DFT results

We ran r2SCAN+D3(BJ)-ATM on the point defect Br_{F} (site 1 of 6) in MgScAg2F7 (space group Imm2) (1 out of 28) and found that its substitution energy is 2.50 eV.
When Ge substituting for Al in SrGa3Al4 (space group P4/mmm) (1 in 16) is calculated with WC (remark: doubtful: it includes the strain energy of another functional's geometry), the substitution energy is 0.22 eV.
When the point defect Re_{Hg} in stannite Cu2HgSnTe4 (1 out of 4) is calculated with SevenNet-0 (machine-learned potential), the substitution energy is 1.92 eV.
We ran PBEsol on Co substituting for Ru (site 2 of 3) in V2Mn3Ru3 (space group R3m) (1 in 12) (remark: doubtful) and found that its substitution energy is 0.12 eV.
We ran BEEF-vdW on the point defect Mg_{Zn} in CaZn2GaAl (space group I-4m2) (1 out of 10) (remark: doubtful: it includes the strain energy of another functional's geometry) and found that its substitution energy is 0.69 eV.
We ran PBEsol on In substituting for Pb (next to 2 S and 4 Te) in Pb6SSeTe4 (space group P1) (1 in 18) and found that its substitution energy is 0.42 eV.
We ran HSE06 on the point defect Ag_{Nb} (6-fold site) in hexagonal perovskite Ba5Nb4O15 (1 out of 4) and found that its substitution energy is 13.83 eV.
When the point defect Ge_{Ni} in Ba2NiBiO6 (space group Fm-3m) (1 out of 4) is calculated with OFR2 (remark: doubtful: it includes the strain energy of another functional's geometry), the substitution energy is -2.66 eV.